Calculated properties

| Crystal | System | Functional | Remark | Result |
|---|---|---|---|---|
| Rh(acac)(CO)2* → Rh(CH3C(O)CHC(CH2)O)(CO)2* + H* on Rh(211) with 11.2 preadsorbed B atoms per nm² | 1.78 nm² cell, acac: acetylacetonate | harmonic transition-state theory on rev-vdW-DF2 | this method missed its lab check on clean surfaces' barriers; may be too fast, as any rise to the separated fragments isn't counted | log10 of the reaction probability per gas-surface collision at 300 °C 0.0 |
| reaction Ru(cymene)(tmm)* → Ru(CH2C(CH)CH2)(cymene)* + H* on Ru(0001) precovered with 7.5 NH per nm² | 1.59 nm² cell, cymene: p-cymene, tmm: trimethylenemethane | harmonic transition-state theory on RPBE//rev-vdW-DF2 | the layer has a lower arrangement that the search missed; any barrier to entering the layer is left out; may be too fast, as any rise to the separated fragments isn't counted | log10 of the reactive sticking probability at 300 °C, assuming no blocking by the layer -22.7 |
| O loss from MoO2(acac)2* to give MoO(acac)2*, with O left adsorbed, on Mo(110) already covered by 24.0 adsorbed B per nm² | 1.75 nm² cell, acac: acetylacetonate | harmonic transition-state theory on optB88-vdW//rev-vdW-DF2 | the same calculation in rev-vdW-DF2 missed its lab check on clean surfaces' barriers; the barrier may be too high, as the path starts above the reactants' lowest state; the search may have missed a lower arrangement of the layer; may be too fast, as any rise to the separated fragments isn't counted | log10 of the reaction probability per gas-surface collision at 300 °C 0.0 |
| the reaction AlH3(N(CH3)3)* → AlH2(N(CH3)3)* + H* on Ir(111) precovered with 1.9 hfac per nm² | 1.61 nm² cell, hfac: hexafluoroacetylacetonate | harmonic transition-state theory on r2SCAN+rVV10//rev-vdW-DF2 | the same calculation in rev-vdW-DF2 missed its lab check on clean surfaces' barriers; may be too fast, as any rise to the separated fragments isn't counted | log10 of the reactive sticking probability at 300 °C, assuming no blocking by the layer 0.0 |
| reaction Ni(iPr-amd)2* → Ni(iPr-amd)* + iPr-amd* on Ni/Si-terminated NiSi(111) precovered with 3.9 Cl per nm² | 1.54 nm² cell, iPr-amd: N,N'-diisopropylacetamidinate | harmonic transition-state theory on optB88-vdW//rev-vdW-DF2 | the same calculation in rev-vdW-DF2 missed its lab check on clean surfaces' barriers; the saddle has no imaginary mode on a rigid slab; the layer rearranges into a higher form than its reference, and a lower one may exist; the search may have missed a lower arrangement of the layer; may be too fast, as any rise to the separated fragments isn't counted | log10 of the reactive sticking probability at 300 °C, assuming no blocking by the layer 0.0 |